## Cs₂SiSe₃ in C2/m, No. 12
r2SCAN+rVV10 results
volume: 36 Å³/atom

## Ba2Au3In in Fmmm
r2SCAN meta-GGA results
volume: 30 Å³/atom

## Bi₃In₂Cs₃ in Cmcm, No. 63
r2SCAN+rVV10 results
volume: 41 Å³/atom

## Sr₂HIO₆ in P1, No. 1
r2SCAN meta-GGA results
volume: 13 Å³/atom

## RbTl2Np3O12 in R-3m
r2SCAN meta-GGA results
volume: 18 Å³/atom

## NpRb₂Si₃O₉ in P6₃/m, No. 176
r2SCAN meta-GGA results
volume: 16 Å³/atom

## AuMg₂Li₃O₆ in C2/m, No. 12
r2SCAN meta-GGA results
volume: 9 Å³/atom

## Mo₁₃Nb₃ in Pm3̄m, No. 221
r2SCAN meta-GGA results
volume: 16 Å³/atom

## PdCaLiF₆ in P4₂nm, No. 102
r2SCAN meta-GGA results
volume: 13 Å³/atom

## LaMg6Si2 in P4/mmm
r2SCAN meta-GGA results
volume: 22 Å³/atom

## Sn₄Pb₃Ce₃ in Cmmm, No. 65
r2SCAN meta-GGA results
volume: 29 Å³/atom

## Y₆Si₂PSe₃ in C2/m, No. 12
r2SCAN meta-GGA results
volume: 24 Å³/atom

## Rh₂Ni₆W in C2/m, No. 12
r2SCAN meta-GGA results
volume: 12 Å³/atom

## Sn₃Rh₄Y in R3̄m, No. 166
r2SCAN meta-GGA results
volume: 18 Å³/atom

## Rb2Ca(SeO3)2 in R-3m
r2SCAN+rVV10 results
volume: 23 Å³/atom

## NH4CsBr2 in I41/amd
r2SCAN meta-GGA results
volume: 22 Å³/atom